formula & theory & result \\
\hline
Cu$_3$Au(111)/V-terminated V$_2$AlC(0001) & r2SCAN+rVV10 & work of separation 4.01 J/m²; work of adhesion (at most twice the metal's surface energy) 3.26 J/m²; contact angle 0 degrees; spacing 2.21 Å \\
F-43m YNiSb(100) on Fd-3m Ge(100) & r2SCAN+rVV10 & work of separation 1.78 J/m²; shortest distance across 2.23 Å; interface dipole -0.770 eV \\